{"formula": "cubic InSb (indium antimonide)", "sg": "F-43m, No. 216", "case": "(111) ISF, biaxially stretched by 2% in the plane", "xc": "HSE06 on r2SCAN geometries", "remark": "the cell has little or no gap", "potential energy offset for electrons across the fault, cation-face side minus anion-face side [eV]": 0.010}
{"formula": "hexagonal CSi", "sg": "P6_3mc, No. 186", "case": "(0001) stacking fault (3,2), 4H stacking, Zhdanov indices ordered towards the Si-face side", "xc": "PBEsol on r2SCAN geometries", "potential energy offset for electrons across the fault, cation-face side minus anion-face side [eV]": -0.062}
{"formula": "cubic GaAs (gallium arsenide)", "sg": "F-43m, No. 216", "case": "(111) ISF, biaxially stretched by 2% in the plane", "xc": "PBEsol on r2SCAN geometries", "potential energy offset for electrons across the fault, cation-face side minus anion-face side [eV]": 0.007}
{"formula": "hexagonal GaP (gallium phosphide)", "sg": "P6_3mc, No. 186", "case": "T2-type planar fault (I3) lying on (0001)", "xc": "LDA on r2SCAN geometries", "potential energy offset for electrons across the fault, cation-face side minus anion-face side [eV]": 0.014}
{"formula": "cubic CdS (cadmium sulfide)", "sg": "F-43m, No. 216", "case": "(111) ESF", "xc": "PBEsol on r2SCAN geometries", "potential energy offset for electrons across the fault, cation-face side minus anion-face side [eV]": 0.066}
{"formula": "cubic ZnTe (zinc telluride)", "sg": "F-43m, No. 216", "case": "(111) coherent twin boundary, rotational twin, out-of-plane strain of −3%, with the work done against the resulting stress, held constant, included", "xc": "LDA on r2SCAN geometries", "potential energy offset for electrons across the fault, cation-face side minus anion-face side [eV]": -0.018}
{"formula": "cubic AlAs (aluminum arsenide)", "sg": "F-43m, No. 216", "case": "(111) ISF, biaxially stretched by 2% in the plane", "xc": "HSE06 on r2SCAN geometries", "potential energy offset for electrons across the fault, cation-face side minus anion-face side [eV]": 0.069}
{"formula": "hexagonal ZnO (zinc oxide)", "sg": "P6_3mc, No. 186", "case": "embedded four-layer slab with cubic stacking on (0001), upper and lower faces combined", "xc": "HSE06 on r2SCAN geometries", "potential energy offset for electrons across the fault, cation-face side minus anion-face side [eV]": -0.377}
{"formula": "cubic AlSb (aluminum antimonide)", "sg": "F-43m, No. 216", "case": "(111) nanotwin three interplanar spacings thick, upper and lower faces combined", "xc": "HSE06 on r2SCAN geometries", "potential energy offset for electrons across the fault, cation-face side minus anion-face side [eV]": 0.008}
{"formula": "cubic BeTe (beryllium telluride)", "sg": "F-43m, No. 216", "case": "(111) lamella of four hexagonal-stacked layers, upper and lower faces combined", "xc": "HSE06 on r2SCAN geometries", "potential energy offset for electrons across the fault, cation-face side minus anion-face side [eV]": -0.084}
{"formula": "hexagonal BeO (beryllium oxide)", "sg": "P6_3mc, No. 186", "case": "embedded four-layer slab with cubic stacking on (0001), upper and lower faces combined", "xc": "LDA on r2SCAN geometries", "potential energy offset for electrons across the fault, cation-face side minus anion-face side [eV]": -0.537}
{"formula": "BN", "sg": "F-43m", "case": "intrinsic stacking fault on (111), under 3% compressive strain along the plane's normal, counting the work against that constant stress", "xc": "PBEsol on r2SCAN geometries", "potential energy offset for electrons across the fault, cation-face side minus anion-face side [eV]": 0.096}
{"formula": "cubic InP (indium phosphide)", "sg": "F-43m, No. 216", "case": "(111) ISF, biaxially stretched by 2% in the plane", "xc": "PBEsol on r2SCAN geometries", "potential energy offset for electrons across the fault, cation-face side minus anion-face side [eV]": 0.040}
{"formula": "hexagonal AlN (aluminum nitride)", "sg": "P6_3mc, No. 186", "case": "growth-type intrinsic stacking fault (I1) on (0001)", "xc": "PBEsol on r2SCAN geometries", "potential energy offset for electrons across the fault, cation-face side minus anion-face side [eV]": -0.277}
{"formula": "cubic AsB", "sg": "F-43m, No. 216", "case": "(111) ISF, normal strain of +3% across the plane (positive = tensile), σ_⊥ held at the resulting value and its work included", "xc": "LDA on r2SCAN geometries", "potential energy offset for electrons across the fault, cation-face side minus anion-face side [eV]": -0.038}
{"formula": "cubic CdTe (cadmium telluride)", "sg": "F-43m, No. 216", "case": "(111) coherent twin boundary, rotational twin", "xc": "LDA on r2SCAN geometries", "potential energy offset for electrons across the fault, cation-face side minus anion-face side [eV]": 0.002}